Computed values

Compound & Space group & Case & Functional & Result \\
\hline
Ga$_{3}$Fe$_{5}$Ge$_{2}$ & #63 & - & r2SCAN meta-GGA & crystallographic density D$_{x}$ 7.64 g/cm3; formation energy ΔE$_{cp}$ relative to the most competing phases 45 meV/atom; cohesive energy per atom 4.01 eV/atom; total DOS at the Fermi energy 0.36 per eV per atom \\
AlCr$_{3}$B$_{4}$ & #47 & - & r2SCAN meta-GGA & luminous transmittance in daylight (10 nm film) 24 %; −Re(ε)/Im(ε) at a wavelength of 633 nm 0.00; reflectivity at 633 nm 50 %; absolute reflectance anisotropy between polarizations at 633 nm 3 points; ⟨ε$_{2}$^inter⟩ (λ = 800–2500 nm) 44.0; spectrally averaged (700–1350 nm) volume-normalised absorption of a small nanosphere in water 4.6 μm² per μm³ \\
V$_{5}$Ge$_{3}$ & #193 & (10-12) surface & r2SCAN meta-GGA & work function 4.44 eV \\
K2Cu3Ge5O14 & P-1 & - & r2SCAN+U & crystallographic density D$_{x}$ 4.37 g/cm3; formation energy ΔE$_{cp}$ relative to the most competing phases 16 meV/atom \\
stannite HgCu$_{2}$GeTe$_{4}$ & - & - & r2SCAN+rVV10 & incompressibility 55 GPa \\
Ni$_{2}$Hf$_{3}$Si$_{3}$ & #63 & - & r2SCAN meta-GGA & shear modulus 103 GPa; Young's modulus E 258 GPa \\
PtTeCl$_{2}$ & #2 & - & a photodiode's simulation (drift-diffusion, with HSE06's gap and carriers and r2SCAN+rVV10's spectrum) & bandwidth-efficiency product 0.00 GHz \\
Ti$_{8}$N$_{5}$ & #115 & (001) surface & r2SCAN meta-GGA & surface energy per unit area 1.82 J m⁻² \\
BaY2ZnO5 & Pnma & - & HSE06 with spin-orbit coupling where it matters, over all directions & average electron effective mass 1.15 mₑ \\
BaSr(O2)2 & C2/m & - & HSE06 hybrid DFT & computed direct gap E$_{g}$^dir 4.71 eV \\
Lu$_{2}$Ba$_{3}$O$_{6}$ & #64 & - & r2SCAN meta-GGA & r2SCAN high-frequency relative permittivity 3.92 \\
In$_{4}$Sb$_{3}$Se & #121 & (103) surface & r2SCAN+rVV10 & surface energy per unit area 0.46 J m⁻² \\